compound, space group, system, theory, result
Nb, Im-3m, "free-standing 2.35 nm thick (110) film, 10 atomic layers", DFT-r2SCAN, "optimized spacing between layers 1 and 2, counted from the top surface 2.242 Å; optimized spacing between layers 2 and 3, counted from the top surface 2.355 Å; optimized spacing between layers 3 and 4, counted from the top surface 2.339 Å"
Ru, #194, "isolated 0.64 nm thick (0001) slab, 3-atomic-layer slab, ordered Cl adsorption on the top side at a coverage of 7.9 × 10¹⁴ atoms/cm²", DFT-r2SCAN, "optimized spacing between layers 1 and 2, counted from the top surface 2.052 Å; optimized spacing between layers 2 and 3, counted from the top surface 2.069 Å"
CoAl, #221, "isolated 0.71 nm thick (100) slab, 5 atomic planes thick, aluminum outermost on each side", DFT-PBEsol, "optimized spacing between layers 1 and 2, counted from the top surface 1.300 Å; optimized spacing between layers 2 and 3, counted from the top surface 1.492 Å; optimized spacing between layers 3 and 4, counted from the top surface 1.492 Å"
NiAl, #221, "isolated 1.82 nm thick (110) slab, 9-atomic-layer slab, ordered F adsorption on the top side at a coverage of 8.6 × 10¹⁴ atoms/cm²", DFT-r2SCAN, "optimized spacing between layers 1 and 2, counted from the top surface 2.048 Å; optimized spacing between layers 2 and 3, counted from the top surface 2.025 Å; optimized spacing between layers 3 and 4, counted from the top surface 2.027 Å"